When Cs₂Sn₂Se₂S (space group C2/m) is calculated with r²SCAN+rVV10, the energy spacing of the two uppermost valence bands is 1.41 eV.
When RbPF₆ (space group R-3m) is calculated with DFT-r2SCAN, the energy spacing of the two uppermost valence bands is 0.00 eV.
We ran DFT-r2SCAN on brannerite-type MgV2O6 (space group C2/m) and found that its energy spacing of the two uppermost valence bands is 0.15 eV.
When cubic BaTiO₃ is calculated with DFT-r2SCAN, the energy spacing of the two uppermost valence bands is 0.00 eV.
When rubidium actinium selenide (RbAcSe₂) (space group R-3m) is calculated with r²SCAN+rVV10, the energy spacing of the two uppermost valence bands is 0.00 eV.
When copper indium vanadium sulfide (Cu₂InVS₄) (space group Ama2) is calculated with DFT-r2SCAN, the energy spacing of the two uppermost valence bands is 0.01 eV.
When rubidium vanadium selenide (Rb₃VSe₄) (space group I-43m) is calculated with r²SCAN+rVV10, the energy spacing of the two uppermost valence bands is 0.00 eV.
When Ba₄As₂S (space group I-42d) is calculated with r²SCAN+rVV10, the energy spacing of the two uppermost valence bands is 0.00 eV.
When sodium calcium dysprosium fluoride (NaCaDyF₆) (space group P3) is calculated with DFT-r2SCAN, the energy spacing of the two uppermost valence bands is 0.00 eV.
We ran DFT-r2SCAN on sodium strontium lanthanum hydride (NaSrLaH₆) (space group P3) and found that its energy spacing of the two uppermost valence bands is 0.00 eV.
We ran DFT-r2SCAN on cesium iridium sulfide (CsIrS₂) (space group R-3m) and found that its energy spacing of the two uppermost valence bands is 0.56 eV.
When SrZnAsF (space group P4/nmm) is calculated with DFT-r2SCAN, the energy spacing of the two uppermost valence bands is 0.00 eV.
We ran r²SCAN+rVV10 on Rb3PrTm2Te6 (space group C2/m) and found that its energy spacing of the two uppermost valence bands is 0.00 eV.
When K₂PdH₂F₈ (space group P2₁/c) is calculated with DFT-r2SCAN, the energy spacing of the two uppermost valence bands is 0.00 eV.
When WMo₃Se₂S₆ (space group P-6m2) is calculated with r²SCAN+rVV10, the energy spacing of the two uppermost valence bands is 0.10 eV.
We ran DFT-r2SCAN on NaZn4P3 (space group R-3m) and found that its energy spacing of the two uppermost valence bands is 0.00 eV.
When Sr₅Si₂P₆ (space group Pbam) is calculated with r²SCAN+rVV10, the energy spacing of the two uppermost valence bands is 0.00 eV.
We ran DFT-r2SCAN on monoclinic LiVO₃ (space group C2/c) and found that its energy spacing of the two uppermost valence bands is 0.00 eV.
We ran r²SCAN+rVV10 on thallium silver rhodium bromide (TlAg₂RhBr₆) (space group R-3) and found that its energy spacing of the two uppermost valence bands is 0.05 eV.
When C₁₂H₁₃N₃O₂S (space group P-1) is calculated with r²SCAN+rVV10, the energy spacing of the two uppermost valence bands is 0.10 eV.
We ran DFT-r2SCAN on strontium yttrium gallium oxide (SrYGa₃O₇) (space group Cmm2) and found that its energy spacing of the two uppermost valence bands is 0.00 eV.
We ran DFT-r2SCAN on lithium rhodium niobium oxide (Li₄RhNbO₆) (space group C2) and found that its energy spacing of the two uppermost valence bands is 0.12 eV.
When C16H17ClN4OS (space group P-1) is calculated with r²SCAN+rVV10, the energy spacing of the two uppermost valence bands is 0.05 eV.
We ran DFT-r2SCAN on cesium silver beryllium fluoride (CsAgBeF₄) (space group P2₁/m) and found that its energy spacing of the two uppermost valence bands is 0.00 eV.
We ran DFT-r2SCAN on strontium silver vanadium oxide (SrAgVO₄) (space group P2₁/m) and found that its energy spacing of the two uppermost valence bands is 0.09 eV.
We ran DFT-r2SCAN on KSrB₅O₉ (space group P2₁/c) and found that its energy spacing of the two uppermost valence bands is 0.00 eV.
When AgGaSiSe4 (space group I-4) is calculated with r²SCAN+rVV10, the energy spacing of the two uppermost valence bands is 0.27 eV.
When cadmium indium tin bromide (CdIn₂SnBr₆) (space group P4mm) is calculated with r²SCAN+rVV10, the energy spacing of the two uppermost valence bands is 1.49 eV.
We ran DFT-r2SCAN on potassium protactinium oxide (K₃PaO₄) (space group Cmmm) and found that its energy spacing of the two uppermost valence bands is 0.48 eV.
We ran DFT-r2SCAN on cubic LaOF (space group F-43m) and found that its energy spacing of the two uppermost valence bands is 0.00 eV.
When C₁₅H₁₂AgF₃N₄O₃S (space group P-1) is calculated with r²SCAN+rVV10, the energy spacing of the two uppermost valence bands is 0.00 eV.
We ran r²SCAN+rVV10 on La(OH)Br₂ (space group P2₁/m) and found that its energy spacing of the two uppermost valence bands is 0.03 eV.